monoclinic K2P2O5F2 in C2/c by r²SCAN -> elastic tensor component C46 -3.8 GPa
hexagonal Ni2NbGa intermetallic in P63/mmc by r²SCAN -> Ni magnetic moment 0.08 Bohr magnetons
Nb2AuGa in P4/mmm by r²SCAN -> imaginary part of the interband dielectric function at 0.5 eV 95, imaginary part of the interband dielectric function at 0.75 eV 45, imaginary part of the interband dielectric function at 1 eV 29, imaginary part of the interband dielectric function at 1.25 eV 27, imaginary part of the interband dielectric function at 1.5 eV 24, imaginary part of the interband dielectric function at 2 eV 19
orthorhombic K2HgS2 (potassium mercury sulfide) in Pbcm by r2SCAN+rVV10 -> hydrostatic pressure coefficient of the energy gap 7.8 meV/GPa, calculated derivative of the band gap with respect to ln V -0.14 eV, calculated logarithmic volume derivative of the minimum direct bandgap -0.14 eV, B 18.4 GPa